First-principles data

formula; space group; method; ε∞ (r2SCAN)
Au2AlP3S12; P-42m, No. 111; r²SCAN; 4.25
Ag2O; Fd-3m, No. 227; r²SCAN; 2.70